First-principles data

Crystal & Space group & System & Method & Remark & Result \\
\hline
sodium silver iodide NaAg₃I₄ & P-43m, No. 215 & - & GFN1-xTB (tight binding) & - & wavenumber of the lowest-lying optical phonon at the Brillouin zone centre (negative if imaginary) 41.05 cm^-1 \\
cesium dichloroiodate (CsICl₂) & R-3m, No. 166 & shear strain of +4.5% between the [0001] and [1-100] directions & PBE+D3 & - & wavenumber of the lowest-lying optical phonon at the Brillouin zone centre (negative if imaginary) 49.72 cm^-1 \\
zirconium nickel stannide half-Heusler & - & - & revPBE & - & wavenumber of the lowest-lying optical phonon at the Brillouin zone centre (negative if imaginary) 187.3 cm^-1 \\
niobium(IV) telluride (NbTe₂) & - & two-dimensional structure & r²SCAN & - & wavenumber of the lowest-lying optical phonon at the Brillouin zone centre (negative if imaginary) 105.6 cm^-1 \\
niobium zirconium oxide Nb₃ZrO₈ & Cmmm, No. 65 & - & SevenNet-l3i5 (machine-learned potential) & - & wavenumber of the lowest-lying optical phonon at the Brillouin zone centre (negative if imaginary) -240.7 cm^-1 \\
nickel hexathiohypodiphosphate (NiPS₃) & - & two-dimensional structure, biaxial strain ε_∥ = +4.5% & r²SCAN & doubtful & wavenumber of the lowest-lying optical phonon at the Brillouin zone centre (negative if imaginary) 73.98 cm^-1 \\
PbNbAsO6 & P312 & - & GGA-PBE & - & wavenumber of the lowest-lying optical phonon at the Brillouin zone centre (negative if imaginary) -50.65 cm^-1 \\
Ga₄P₂AsSb & Cm, No. 8 & - & PET-OMat-S (machine-learned potential) & - & wavenumber of the lowest-lying optical phonon at the Brillouin zone centre (negative if imaginary) 50.67 cm^-1 \\
vacancy-ordered double perovskite rubidium hexaiodoplatinate(IV) & - & under biaxial strain of -1.5% in the (001) plane & GGA-PBEsol & doubtful: the smearing may have much effect on the result & wavenumber of the lowest-lying optical phonon at the Brillouin zone centre (negative if imaginary) -27.48 cm^-1 \\
Mg-Zn compound MgZn & P-6m2, No. 187 & - & r²SCAN & - & wavenumber of the lowest-lying optical phonon at the Brillouin zone centre (negative if imaginary) 140.5 cm^-1 \\
TiNb₄C₂N₃ & R3m, No. 160 & - & PET-MAD-S 1.6 (machine-learned potential) & - & wavenumber of the lowest-lying optical phonon at the Brillouin zone centre (negative if imaginary) 87.55 cm^-1 \\
molybdenum(IV) telluride (MoTe₂) & - & two-dimensional structure & GGA-PBE & - & wavenumber of the lowest-lying optical phonon at the Brillouin zone centre (negative if imaginary) 111.5 cm^-1 \\
Fe-Ru-Pd compound Fe₂RuPd & Pmmm, No. 47 & - & PET-OMat-S (machine-learned potential) & - & wavenumber of the lowest-lying optical phonon at the Brillouin zone centre (negative if imaginary) 104.5 cm^-1 \\
C15 CaPd₂ & - & - & GGA-PBE & - & wavenumber of the lowest-lying optical phonon at the Brillouin zone centre (negative if imaginary) 72.06 cm^-1 \\
GaAlBAs₃ & C222₁, No. 20 & - & MACE-MPA-0 (machine-learned potential) & - & wavenumber of the lowest-lying optical phonon at the Brillouin zone centre (negative if imaginary) 79.76 cm^-1 \\
Hf2Ag & I4/mmm & at 1.5 GPa & GGA-PBEsol & - & wavenumber of the lowest-lying optical phonon at the Brillouin zone centre (negative if imaginary) 112.1 cm^-1 \\
Mg₂PI & R3m, No. 160 & - & PBE+D3(BJ) & - & wavenumber of the lowest-lying optical phonon at the Brillouin zone centre (negative if imaginary) 49.50 cm^-1 \\
Al₂PAs & P3m1, No. 156 & - & GGA-PBEsol & - & wavenumber of the lowest-lying optical phonon at the Brillouin zone centre (negative if imaginary) 59.73 cm^-1 \\
potassium yttrium sulfide KYS₂ & R-3m, No. 166 & under biaxial strain of +1.5% in the (0001) plane & GGA-PBE & - & wavenumber of the lowest-lying optical phonon at the Brillouin zone centre (negative if imaginary) 96.95 cm^-1; orientationally averaged electronic relative permittivity ε_r,∞ 4.735; direction-averaged n(0) 2.176; extraordinary minus ordinary refractive index -0.292 \\
RuAg2 & Fm-3m & - & PET-OMat-S (machine-learned potential) & - & wavenumber of the lowest-lying optical phonon at the Brillouin zone centre (negative if imaginary) 122.9 cm^-1 \\
zirconium tungsten sulfide ZrWS₈ & P422, No. 89 & - & PET-OMat-S (machine-learned potential) & - & wavenumber of the lowest-lying optical phonon at the Brillouin zone centre (negative if imaginary) 127.2 cm^-1 \\
Pb4C3Ge & P-4m2 & - & PET-OMAD-S (machine-learned potential) & - & wavenumber of the lowest-lying optical phonon at the Brillouin zone centre (negative if imaginary) 38.98 cm^-1 \\
cadmium metastannate (CdSnO₃) & R32, No. 155 & under biaxial strain of -3% in the (0001) plane & r²SCAN & - & wavenumber of the lowest-lying optical phonon at the Brillouin zone centre (negative if imaginary) 88.09 cm^-1 \\
CuZn3Sn2 & Pmm2 & - & DFT-LDA & - & wavenumber of the lowest-lying optical phonon at the Brillouin zone centre (negative if imaginary) 39.90 cm^-1 \\